Simulation summary

B2 ZnY [Pm-3m]
functional: AM05
calculated Eg: 0.00 eV
measured: band gap = 0 eV (a metal, no gap)

BeZnS2 [R3m], +0.5% uniaxial strain along [0001]
functional: PET-MAD-S 1.6 (machine-learned potential)
volume per atom: 17.0 Å3/atom